{"compound": "In2AlAs3", "space_group": "P63mc", "method": "PET-MAD-S 1.6+D3(BJ) (machine-learned potential)", "average lattice thermal conductivity at 300 K [W m⁻¹ K⁻¹]": 18.00, "in-plane (⊥ c) lattice thermal conductivity at 300 K [W m⁻¹ K⁻¹]": 19.78, "lattice thermal conductivity parallel to c (300 K) [W m⁻¹ K⁻¹]": 14.45, "average lattice thermal conductivity of the isotopically pure crystal at 300 K [W m⁻¹ K⁻¹]": 18.03}
{"compound": "trigonal BeCd2Hg3Te6", "space_group": "P3m1", "method": "LDA", "remark": "doubtful: it includes the strain energy of another functional's geometry", "ΔHf [eV per atom]": -0.2}
{"compound": "tetragonal SrTi2Pt2", "space_group": "I4/mmm", "method": "LDA", "calculated energy band gap [eV]": 0.0}
{"compound": "hexagonal CoSnO2", "space_group": "P6_3/mmc", "method": "HSE06", "electronic density of states near the Fermi level (within about 0.2 eV) [states/eV per atom]": 0.092}
{"compound": "Cd2MnS3", "space_group": "P63mc", "system": "+3% biaxial strain in the (11-20) plane", "method": "HSE06", "remark": "not the ground state", "net magnetic moment μ [μ_B/atom]": 0.8}
{"compound": "zinc blende BeS", "space_group": "F-43m", "system": "-1% uniaxial strain along [001]", "method": "r2SCAN", "lowest zone-center optical phonon frequency (negative if imaginary) [1/cm]": 559.0}
{"compound": "hexagonal PdNiBi", "space_group": "P-62m", "method": "r2SCAN", "ρ [g/cm3]": 11.67, "mean nearest-neighbour (NN) spacing [Å]": 2.613, "a [Å]": 6.499, "lattice parameter c [Å]": 4.367, "⟨dNN⟩ (Bi site, 9-fold coordination) [Å]": 2.784}
{"compound": "monoclinic BaBi2O4", "space_group": "C2/m", "method": "HSE06+D3(BJ)", "calculated energy band gap [eV]": 3.7}
{"compound": "rhombohedral Ba3Lu4O9", "space_group": "R32", "system": "-1% biaxial strain in the (0001) plane", "method": "PBEsol", "lowest zone-center optical phonon frequency (negative if imaginary) [1/cm]": 10.17, "⟨ε∞⟩": 4.442, "polarization-averaged long-wavelength refractive index": 2.108, "refractive index difference ne − no": 0.058}
{"compound": "tetragonal ZnSnP2", "space_group": "P-4m2", "system": "-0.8% biaxial strain in the (001) plane", "method": "PET-MAD-S 1.6 (machine-learned potential)", "average volume per atom [Å³ per atom]": 23}
{"compound": "SnHgS2", "space_group": "P-3m1", "method": "PBEsol", "compression modulus [GPa]": 24}
{"compound": "cubic SrCu2", "space_group": "Fd-3m", "method": "PBEsol", "compression modulus [GPa]": 58}
{"compound": "In2AlSb3", "space_group": "Cm", "method": "r2SCAN", "average volume per atom [Å³ per atom]": 26}
{"compound": "RhNiAl2", "space_group": "Fm-3m", "method": "PBEsol", "average volume per atom [Å³ per atom]": 13}
{"compound": "monoclinic Mo2TiTe6", "space_group": "C2/m", "system": "on the lattice of Zr2TiTe6", "method": "LDA", "electronic density of states near the Fermi level (within about 0.2 eV) [states/eV per atom]": 0.703}
{"compound": "tetragonal Pt2NiGa", "space_group": "P4/mmm", "method": "MACE-MPA-0 (machine-learned potential)", "remark": "without LO-TO splitting", "highest optical phonon frequency at Γ [1/cm]": 207}
{"compound": "cubic HfAl3", "space_group": "Pm-3m", "system": "at 12 GPa", "method": "r2SCAN", "remark": "without LO-TO splitting", "highest optical phonon frequency at Γ [1/cm]": 378}
{"compound": "rhombohedral LaFeO3", "system": "-3% uniaxial strain along [0001]", "method": "PBEsol", "remark": "doubtful", "strain energy per atom [meV/atom]": 6.953, "uniaxial stress (tension positive) [GPa]": -6.667}
{"compound": "rhombohedral Ba6MgZnO8", "space_group": "R32", "method": "EV93", "mh* (harmonic average over directions) [mₑ]": 1.202}
{"compound": "tetragonal Al4SnSiTe2", "space_group": "I-4", "method": "r2SCAN", "ρ [g/cm3]": 3.736, "mean nearest-neighbour (NN) spacing [Å]": 2.546, "a [Å]": 6.087, "lattice parameter c [Å]": 12.23, "⟨dNN⟩ (Te site, 4-fold coordination) [Å]": 2.758}
{"compound": "Ca6Se3O2", "space_group": "C2/m", "system": "-0.5% biaxial strain in the (001) plane", "method": "AM05", "calculated energy band gap [eV]": 0.0}
{"compound": "trigonal CdZn5Te6", "space_group": "P3m1", "method": "DD-PBE0", "calculated minimum direct band gap [eV]": 1.754}
{"compound": "WSSe", "space_group": "P-3m1", "system": "-1.6% biaxial strain in the (0001) plane", "method": "PET-OMat-S+D3(BJ) (machine-learned potential)", "strain energy per atom [meV/atom]": 7.653, "mean in-plane stress (negative in compression) [GPa]": -4.181}
{"compound": "orthorhombic ScGe2", "space_group": "Cmcm", "system": "+1% biaxial strain in the (001) plane", "method": "PET-OMat-S (machine-learned potential)", "strain energy per atom [meV/atom]": 1.535, "mean in-plane stress (negative in compression) [GPa]": 1.346}
{"compound": "tetragonal NbRuSi2", "space_group": "P4/nmm", "method": "PBEsol", "remark": "without LO-TO splitting", "highest optical phonon frequency at Γ [1/cm]": 378}
{"compound": "trigonal Pb3Sn3S2Se4", "space_group": "P-3m1", "method": "r2SCAN", "ΔHf [eV per atom]": -0.5}
{"compound": "zinc blende MgTe", "system": "-0.8% biaxial strain in the (001) plane", "method": "PBEsol", "static dielectric constant ε0": 8, "expt.": "unstrained MgTe (β, wurtzite, P63mc): static permittivity = 6.1"}
{"compound": "Ba4P2O", "space_group": "Cmce", "method": "r2SCAN", "remark": "without LO-TO splitting", "highest optical phonon frequency at Γ [1/cm]": 385}
{"compound": "trigonal Al8P4As3Sb", "space_group": "P3m1", "system": "-2.25% uniaxial strain along [11-20]", "method": "GFN1-xTB (tight binding)", "average volume per atom [Å³ per atom]": 22}
{"compound": "triclinic AgCuIn2SeSTe2", "space_group": "P1", "method": "optPBE-vdW", "average volume per atom [Å³ per atom]": 29}
{"compound": "tetragonal RbCsMgBrCl3", "space_group": "I4mm", "method": "LAK", "calculated energy band gap [eV]": 5.3}
{"compound": "tetragonal InB4P4Sb", "space_group": "I-4", "system": "on the lattice of GaB4P4Sb", "method": "MS0", "calculated energy band gap [eV]": 1.5}